Calculated properties

Crystal  Symmetry  Functional  Result
Ag2CdSnTe4  I-42m  r2SCAN+rVV10  Fermi-level density of states g(EF) in the presence of SOC 0.007 per eV per atom
ScTeSe  Cmcm  r2SCAN+rVV10  Fermi-level density of states g(EF) in the presence of SOC 0.20 per eV per atom
monoclinic TiSbSe4  C2/m  r2SCAN+rVV10  Fermi-level density of states g(EF) in the presence of SOC 0.37 per eV per atom
CaAuAl4Ge2  R-3m  r2SCAN  Fermi-level density of states g(EF) in the presence of SOC 0.15 per eV per atom
orthorhombic Nd2Te5  Cmcm  r2SCAN+rVV10  Fermi-level density of states g(EF) in the presence of SOC 0.17 per eV per atom
tetragonal SnZrTe  P4/nmm  r2SCAN  Fermi-level density of states g(EF) in the presence of SOC 0.22 per eV per atom
monoclinic Ta2Ti4C5  C2/m  r2SCAN  Fermi-level density of states g(EF) in the presence of SOC 0.32 per eV per atom; E_coh (SOC) 7.48 eV per atom
rhombohedral PtTe  R-3m  r2SCAN+rVV10  Fermi-level density of states g(EF) in the presence of SOC 0.45 per eV per atom